DFT results

* MgTaPt2 (110) surface (P4/mmm), 12.1 Å film: HSE06 hybrid DFT density of states N(E) averaged over approximately E_F ± 0.2 eV 0.471 states/eV per atom
* CsLiMgS2 (I-4m2): DFT (PBEsol) wavenumber of the lowest-lying optical phonon at the Brillouin zone centre (negative if imaginary) 60.35 cm⁻¹
* HfNbRh6 (P4/mmm), neutral Hf on the Rh site (site 1 of 2), 32-atom cell, from the pure elements: r2SCAN meta-GGA formation enthalpy 0.38 eV
* SrCuO4 (001) surface (P-1), 18.4 Å film: PBEsol+DMFT max. long-lived d moment (PM state) 0.024 μ_B, largest unscreened (instantaneous) d-shell local moment 0.818 μ_B, quasiparticle mass enhancement factor m*/m_b 1.010
* anti-ThCr2Si2-type La2BiO2, neutral Bi vacancy, 25-atom cell: r2SCAN meta-GGA mean outward relaxation of the nearest neighbours around the defect -0.036 Å, largest displacement of a host atom 0.154 Å
* L12 MnNi3, Ga dopant on a Ni site, 1 in 24: HSE06 hybrid DFT substitution energy E_sub -0.90 eV
* Ta5W4Cu (110) surface (P4/mmm), 4.5 Å film: DFT-LDA E_vac − E_F 4.50 eV
* AgCuCdSiS4 (I-4), Sb substituting for S, 1 in 16: HSE06 hybrid DFT (remark: doubtful) theoretical largest eigenvalue gap in the neighborhood of the Fermi level 0.813 eV, total magnetic moment per cell 0.000 μ_B, maximum atom-resolved spin moment 0.000 μ_B
* pyrite iridium oxide, Pd dopant on an Ir site, 1 in 16: PET-OMat-S (machine-learned potential) substitution energy E_sub 0.94 eV
* Hf3Si3N8 (C2), In dopant on a Si site (site 2 of 2), 1 in 6: DFT-LDA total magnetic moment per cell 1 μ_B, maximum atom-resolved spin moment 0.208 μ_B
* Sc2Cu2Hf2AsS7 (P1), close pair: HSE06 hybrid DFT theoretical largest eigenvalue gap in the neighborhood of the Fermi level 0.725 eV, theoretical energy of the lowest unoccupied state relative to the highest occupied state 0.725 eV
* ordered Hf0.5Ti0.5NbO4 (Pm), Se dopant on an O site (site 4 of 8), 1 in 16: DFT (PBEsol) (remark: doubtful) substitution energy E_sub 3.56 eV
* KH4MnO2Cl3 (P-1), S dopant on an O site (site 2 of 2), 1 in 8: r²SCAN50 theoretical largest eigenvalue gap in the neighborhood of the Fermi level 8.120 eV, theoretical energy of the lowest unoccupied state relative to the highest occupied state 8.120 eV, total magnetic moment per cell 20 μ_B, maximum atom-resolved spin moment 4.524 μ_B
* Nb2MoSiGe (Pmc21): PET-OMat-S (machine-learned potential) mean atomic volume 16.0 Å³/atom
* CdHgZnTe3 (11-20) surface (P3m1), 9.0 Å film: DFT-LDA E_vac − E_VBM 5.32 eV
* BeZnS2 (100) surface (Pna2_1), 12.4 Å film: SCAN+rVV10 (remark: doubtful: it includes the strain energy of another functional's geometry) E_surf 0.67 J/m2
* HfNb2P (Cmcm), Mo dopant on a Hf site, 1 in 6: r2SCAN meta-GGA substitution energy E_sub 1.54 eV
* Ge3Si2C (P3m1), neutral C vacancy, 24-atom cell, from the pure elements: DFT (PBEsol) formation enthalpy -2.23 eV
* Sr2CdO3 (100) surface (Immm), 10.6 Å film: rVV10 (remark: doubtful: it includes the strain energy of another functional's geometry) E_surf 1.43 J/m2
* ordered In0.6Ga0.4P (010) surface (Imm2), 10.1 Å film: r²SCAN+D3(BJ)-ATM E_vac − E_VBM 5.20 eV
* cubic calcium metasilicate perovskite, Gd dopant on a Ca site, 1 in 8: DFT (PBEsol) theoretical largest eigenvalue gap in the neighborhood of the Fermi level 3.083 eV, theoretical energy of the lowest unoccupied state relative to the highest occupied state 0.000 eV
* K3Na3Sb2 (Cm): DFT (PBEsol) directionally averaged hole effective mass (harmonic mean) 0.591 m₀
* VCr7C4O4 (Cm): DFT (PBEsol) (remark: doubtful: the cells may be in different spin or electronic states, so their differences needn't come from the stated change) density of states N(E) averaged over approximately E_F ± 0.4 eV 0.518 states/eV per atom, spin polarisation in the vicinity of the Fermi level -12.27 %, maximum atom-resolved spin moment 1.869 μ_B, E_mix (ref. V2CO and Cr2CO, both P63/mmc) -61.08 meV per atom
* GeSi3C (Cm), neutral C vacancy (next to 1 Ge and 3 Si), 40-atom cell, from the pure elements: OFR2 (remark: doubtful: it includes the strain energy of another functional's geometry) formation enthalpy -0.94 eV